First-principles data

Compound, Symmetry, Theory, States at the Fermi level [per eV per atom]
BaSrPd intermetallic, C2/m, r²SCAN+rVV10, 0.39
Y4SnTe2Se, P2/m, r²SCAN+rVV10, 0.37
ScNi4B4, P42/nmc, r2SCAN meta-GGA, 0.59
CaPt₄B (calcium platinum boride), P6/mmm, r2SCAN meta-GGA, 0.44